{"formula": "tetragonal ordered SrMg0.8Zn0.2 (101) surface", "sg": "P4/mmm, #123", "case": "15.9 Å slab", "xc": "HSE06", "density of states within about 0.2 eV of the Fermi energy [states/eV per atom]": 0.821}
{"formula": "tetragonal AsAu3Ba2Sn4", "sg": "P-4m2, #115", "case": "neutral Ba vacancy, 30-atom supercell", "xc": "r²SCAN", "density of states within about 0.4 eV of the Fermi energy [states/eV per atom]": 0.423}
{"formula": "tetragonal Ga2Ge3N8Zn3", "sg": "P-4, #81", "case": "P replacing N (next to 1 Ga, 2 Ge and 1 Zn), 1/16 substitution", "xc": "GGA-PBEsol", "remark": "doubtful: the cell isn't fully relaxed", "ΔE_sub [eV]": 1.96}
{"formula": "rhombohedral KN3 (11-20) surface", "sg": "R-3m, #166", "case": "8.3 Å slab", "xc": "HSE06", "E_vac − E_CBM [eV]": 0.88}
{"formula": "rhombohedral AuCu2GaSc4", "sg": "R-3m, #166", "case": "Pt replacing Au, 1/4 substitution", "xc": "rVV10", "density of states within about 0.4 eV of the Fermi energy [states/eV per atom]": 0.791}
{"formula": "D022 NbAl3", "sg": "I4/mmm", "case": "In substituting for Nb, 11.1% In", "xc": "r²SCAN", "unit-cell parameter a [Å]": 3.881, "unit-cell parameter c [Å]": 8.531, "mean dopant-site bond length (CN = 12) [Å]": 2.900, "ΔV/V (per-atom volumes) [%]": 1.896}
{"formula": "SrSnS2", "sg": "P21/m", "case": "(010) surface, 8.3 Å film", "xc": "PBEsol+D3(BJ)", "remark": "doubtful: it includes the strain energy of another functional's geometry", "surface energy σ [J m-2]": 0.91}
{"formula": "monoclinic CaGa4O7", "sg": "C2/c, #15", "case": "Ta replacing Ca, 1/4 substitution", "xc": "GGA-PBEsol", "remark": "doubtful", "ΔE_sub [eV]": 5.81}
{"formula": "In4IrRh2", "case": "(10-11) film, approximately 8 Å thick, indexed in the ordered unit cell, with Ga on the outermost In sites", "xc": "HSE06", "density of states within about 0.2 eV of the Fermi energy [states/eV per atom]": 0.380}
{"formula": "trigonal Ge2LaPt2Sc (10-10) surface", "sg": "P-3m1, #164", "case": "15.1 Å slab", "xc": "vdW-DF-C09", "density of states within about 0.2 eV of the Fermi energy [states/eV per atom]": 0.534}
{"formula": "rhombohedral ordered Sn0.4Ge0.6Te", "sg": "R3m, #160", "case": "Bi replacing Ge (site 3 of 3), x_Bi = 16.7%", "xc": "r²SCAN", "calculated ε(lowest unoccupied) − ε(highest occupied) [eV]": 0.000}
{"formula": "Hf4Co7Ge6", "sg": "Im-3m", "case": "Cd substituting for Ge, 1 in 12", "xc": "GGA-PBEsol", "density of states within about 0.4 eV of the Fermi energy [states/eV per atom]": 0.454}
{"formula": "monoclinic Hf3N8Ti2Zr3", "sg": "Cm, #8", "case": "neutral N vacancy (next to 4 Hf, 1 Ti and 1 Zr), 48-atom supercell", "xc": "HSE06", "density of states within about 0.4 eV of the Fermi energy [states/eV per atom]": 0.310}
{"formula": "skippenite (Bi2Se2Te)", "sg": "R-3m, #166", "case": "Mo replacing Bi, 1/14 substitution", "xc": "r2SCAN+rVV10", "unit-cell parameter a [Å]": 4.211, "unit-cell parameter c [Å]": 29.68, "mean dopant-site bond length (CN = 6) [Å]": 2.763, "ΔV/V (per-atom volumes) [%]": -1.607}
{"formula": "tetragonal Co2GaNb2Sb", "sg": "I-42d, #122", "case": "Ta replacing Nb, 1/8 substitution", "xc": "HSE06", "calculated widest DOS gap near the Fermi level EF [eV]": 1.274, "calculated ε(lowest unoccupied) − ε(highest occupied) [eV]": 1.274}
{"formula": "Au4Ag3", "sg": "Immm", "case": "(001) surface, 10.0 Å film", "xc": "LDA", "density of states within about 0.2 eV of the Fermi energy [states/eV per atom]": 0.264}